Formula & Symmetry & System & Method & Result \\
\hline
orthorhombic Pb$_{3}$Sn$_{2}$Se$_{5}$ & Immm, no. 71 & - & r²SCAN & E$_{form}$ -0.57 eV atom⁻¹ \\
tetragonal SrCu$_{2}$In$_{2}$ & I4/mmm, no. 139 & - & AM05 & volume per atom 21.6 Å^3/atom \\
monoclinic Hf$_{2}$ThO$_{3}$I$_{6}$ & Cm, no. 8 & - & rVV10 & bulk modulus K 47 GPa \\
Ba4Sc4AsP3 & I4mm & - & HISS & computed energy gap 0.00 eV \\
Ag2MgI4 & P-42m & - & TM & E$_{form}$ -0.67 eV atom⁻¹ \\
Bi2Ti4O11 & C2/m & +2% biaxial strain in the (001) plane & PET-OMat-S (machine-learned potential) & lowest optical phonon frequency at Γ (imaginary shown as negative) -55.66 cm^-1 \\
tetragonal HfMnPt$_{2}$ & I4/mmm, no. 139 & - & PBEsol & E$_{form}$ -0.75 eV atom⁻¹ \\
rhombohedral ordered HgS$_{0.375}$Se$_{0.625}$ & R3m, no. 160 & - & PET-OMat-S+D3(BJ) (machine-learned potential) & lowest optical phonon frequency at Γ (imaginary shown as negative) 13.24 cm^-1 \\